First-principles data

Task: estimate the MACE-MPA-0+D3(BJ) (machine-learned potential) result for AgAuRe2O8 (I-4, #82) (remark: doubtful: it relaxed to a cell whose proportions differ from the given one's by over 8%).
Answer: mean atomic volume 14.7 Å^3/atom

Q: What does PET-OMat-S (machine-learned potential) give for BaB2C6 (Amm2, #38)?
A: The mean atomic volume is 13.7 Å^3/atom.